Calculated properties

Formula, Case, Theory, Harmonic wavenumber of the band's lowest mode [cm-1], Harmonic wavenumber of the band's highest mode [cm-1]
otherwise H-terminated Si(110), "band of the bend of SiH bonded to three Si (4 modes per cell) at the reacting site before the step SiH2Cl2(g) → SiHCl2* + H* (at two bonded surface atoms (bare Si and bare Si)), in-plane cell area of 1.3 nm²", r2SCAN+rVV10, 606, 650